* Hf3Cr2Ga6 [#59]: DFT (r2SCAN) 5d-projected electron count per Hf site in the occupied bands 3.2, barycentre of the filled part of the Hf 5d band referenced to the Fermi energy -2.46 eV, 3d-projected electron count per Cr site in the occupied bands 5.0, barycentre of the filled part of the Cr 3d band referenced to the Fermi energy -2.26 eV, 4s-projected electron count per Ga site in the occupied bands 1.0, barycentre of the filled part of the Ga 4s band referenced to the Fermi energy -6.98 eV
* Na5Cd3F12 [#189]: DFT (r2SCAN) volume magnetization μ0M 0.043 T, spin polarization P at the Fermi energy -100 %